When the interface between Ni(001) and Sr-ended SrHfO3(010) (orthorhombic perovskite type) is calculated with r2SCAN+rVV10 (remark: this method failed a lab check: a work of adhesion's change between two substrates), the work of separation (WoS) is 1.36 J m⁻², the metal–substrate work of adhesion Wa (not exceeding 2σ_metal) is 1.36 J m⁻² and the contact angle is 122 degrees.

We ran r2SCAN+rVV10 on a film of PtSb(10-11) on Ag3AsS4(110) and found that its minimum interfacial distance is 2.30 Å and its potential step due to the interface dipole is -0.0830 eV.

We ran r2SCAN+rVV10 on a film of Li3NbO4(110) on BaZnF4(010) and found that its work of interfacial separation is 0.806 J m⁻², its minimum interfacial distance is 1.83 Å and its potential step due to the interface dipole is 0.352 eV.

When P63/mmc Zn(0001) on Cm AlGa3N4(010) [wurtzite (11-20)] is calculated with r2SCAN+rVV10, the minimum interfacial distance is 1.93 Å and the potential step due to the interface dipole is -0.178 eV.

When Pca21 PtGeSe(010) on F-43m InP(100) is calculated with r2SCAN+rVV10, the minimum interfacial distance is 2.78 Å.

We ran r2SCAN meta-GGA on amorphous Ti0.7Hf0.3O2 on top of 4H-SiC (remark: a learned potential made the glass) and found that its density of the dielectric is 5.01 g/cm^3 and its ε∞ of the gate dielectric is 4.51.

We ran r2SCAN meta-GGA on FeTi [Pm-3m] and found that its adhesion work on the Cu(001) surface (r2SCAN meta-GGA) is 3.77 J m⁻², its r²SCAN-calculated excess energy per unit area of the interface with Cu(001) is 0.96 J m⁻² and its wetting ratio Wad/2γ with Cu(001) (r²SCAN) is 1.079.

When TiN(100) on an AgInTe2(001) substrate is calculated with r2SCAN+rVV10 with HSE06 band edges (remark: this method failed a lab check: a barrier's change between two metals on one substrate), the n-type barrier height is 0.801 eV and the p-type barrier height is -0.00403 eV.

When ZrSc8N6 [R-3] is calculated with r2SCAN meta-GGA, the ρ_calc is 4.16 g/cm^3, the energy above the lowest-energy combination of other phases is 30 meV/atom, the atomisation energy per atom is 6.18 eV per atom and the electronic DOS g(EF) is 0.33 per eV per atom.

When a film of AlSb(111)B on Al5C3N(0001) is calculated with r2SCAN+rVV10, the work of interfacial separation is 0.934 J m⁻², the minimum interfacial distance is 2.10 Å and the potential step due to the interface dipole is 1.89 eV.

When a film of MoB(001) on WB(001), fit 3 is calculated with r2SCAN+rVV10, the work of interfacial separation is 4.46 J m⁻², the minimum interfacial distance is 1.71 Å and the Φ(film) − Φ(substrate) is 0.0259 eV.

When In2GeSe [I-42d] is calculated with r2SCAN+rVV10, the magnetic moment is 0.00 μB per atom.

We ran r2SCAN+rVV10 with HSE06 band edges on the Rb2Te(110)/CuGaSe2(101) heterointerface and found that its band offset VBM(film) − VBM(substrate) is -1.14 eV and its band offset CBM(film) − CBM(substrate) is 0.0174 eV.

When a film of As2Te3(100) on Si(111), fit 3 is calculated with r2SCAN+rVV10, the minimum interfacial distance is 2.39 Å.

When a film of Al(110) on CaMoO4(112) is calculated with r2SCAN+rVV10 (remark: this method failed a lab check: work of separation), the work of interfacial separation is 0.862 J m⁻².

We ran r2SCAN+rVV10 on a film of AlInP2(100) [zincblende (110)] on Bi2O2Se(103) and found that its work of interfacial separation is 1.31 J m⁻², its minimum interfacial distance is 1.73 Å and its potential step due to the interface dipole is 0.601 eV.

When a film of SiGe(110) on SrNb2O6(010) is calculated with r2SCAN+rVV10, the work of interfacial separation is 1.10 J m⁻², the minimum interfacial distance is 1.71 Å and the potential step due to the interface dipole is 1.70 eV.

We ran r2SCAN+rVV10 on the interface between Ni(111) and TiO2(101) (anatase structure) (remark: this method failed a lab check: a work of adhesion's change between two substrates) and found that its work of separation (WoS) is 1.12 J m⁻², its metal–substrate work of adhesion Wa (not exceeding 2σ_metal) is 1.12 J m⁻² and its contact angle is 123 degrees. In experiments on Ni on TiO2, the work of adhesion is 1.76 J/m² (liquid metal, sessile drop).

When amorphous Al0.5Y0.5O1.09N0.27 on top of GaN is calculated with r2SCAN with hybrid band edges (remark: a learned potential made the glass; this method failed a lab check: barrier for electrons), the conduction band discontinuity (barrier for electrons) is 1.57 eV.

We ran r2SCAN+rVV10 with HSE06 band edges on the CaSc2O4(100)/ZrSe2(0001) heterointerface, fit 2 and found that its band offset VBM(film) − VBM(substrate) is -0.348 eV and its band offset CBM(film) − CBM(substrate) is 4.00 eV.

We ran r2SCAN meta-GGA on TiCrN2 [R-3m] and found that its bulk modulus is 280 GPa.

When Fddd TiSi2(001) on Immm Sr2PdO3(001) is calculated with r2SCAN+rVV10, the minimum interfacial distance is 1.79 Å and the potential step due to the interface dipole is 1.37 eV.

When the 6H SiC(0001)B/tetragonal HfO2(101) heterointerface is calculated with r2SCAN+rVV10 with HSE06 band edges, the band offset VBM(film) − VBM(substrate) is 1.78 eV and the band offset CBM(film) − CBM(substrate) is -1.61 eV.

We ran r2SCAN+rVV10 with HSE06 band edges on the tetragonal BaTiO3(210)/BeO(10-10) heterointerface and found that its band offset VBM(film) − VBM(substrate) is 1.46 eV and its band offset CBM(film) − CBM(substrate) is -4.85 eV.

We ran r2SCAN meta-GGA on Sc4C2S [Cmcm] and found that its bulk modulus is 120 GPa.

When a film of Au(100) on Bi2In4S9(100) is calculated with r2SCAN+rVV10 (remark: this method failed a lab check: work of separation), the work of interfacial separation is 0.612 J m⁻².

When F-43m GaAs(110) on Cm ScAl3N4(010) [wurtzite (11-20)] is calculated with r2SCAN+rVV10 with HSE06 band edges, the band offset VBM(film) − VBM(substrate) is 2.05 eV and the band offset CBM(film) − CBM(substrate) is -1.68 eV.

We ran r2SCAN+rVV10 on SrSc4Pt5 [P4/mmm] and found that its magnetic moment is 0.00 μB per atom.

When a film of BaAg2(011) on ZrRh3(111) is calculated with r2SCAN+rVV10, the work of interfacial separation is 2.17 J m⁻², the minimum interfacial distance is 2.65 Å and the Φ(film) − Φ(substrate) is -2.17 eV.

When a film of ScN(100) on MgSb2O6(001), fit 2 is calculated with r2SCAN+rVV10, the work of interfacial separation is 2.50 J m⁻², the minimum interfacial distance is 2.10 Å and the potential step due to the interface dipole is -2.18 eV.

When F-43m SiC(110) on Pn-3m Cu2O(110) is calculated with r2SCAN+rVV10, the minimum interfacial distance is 1.71 Å.

When distorted perovskite HfSrS3 is calculated with HSE06 hybrid DFT, the calculated minimum direct band gap is 2.32 eV and the calculated E_gap with SO coupling is 2.22 eV.